DFT results

TASK on r2SCAN geometries gives GaN (P63mc) with Ti on 2.78% of the Ga sites (1.2×10²¹ cm⁻³) (periodic array of neutral dopants, at the undoped r2SCAN lattice, site symmetry m, no spin-orbit coupling) (remark: not checked against measurements; another form is close in energy, and other methods may prefer it; dopant states pin the Fermi level, so the carrier count is an estimate) a mean energy of the minority-spin Ti d level in the conduction band (above the valence band edge) of 5.26 eV, a bottom of the minority-spin Ti d level in the conduction band (above the valence band edge) of 4.68 eV, a top of the minority-spin Ti d level in the conduction band (above the valence band edge) of 5.82 eV, a filling of the minority-spin Ti d level in the conduction band of 0.0 % and a share on Ti of the minority-spin Ti d level in the conduction band of 57 %.